First-principles data

germanium (100) surface (2×1) whose dimers each carry one hydrogen atom and one OH group, with all the groups on the same side of the row, surface Ge atom (bonded to H and 2 Ge, and to O of the adsorbate; 1.6 Å below the adsorbate-free surface's top heavy atom) beside reacted O3 (split into O (on Ge) and O2 (on Ge)), adsorbate coverage of 0.78 per nm²
functional: HSE06 ΔSCF on r2SCAN+rVV10 geometries
remark: a 3p hole stands in for the 3d one; other products may be lower
Ge 3d5/2 binding energy (referenced to the vacuum level of the adsorbate-free surface, calibrated to one measured line): 34.67 eV
germanium 3d5/2 core-electron binding energy shift (ΔCEBE) from the same level in the substrate: 0.72 eV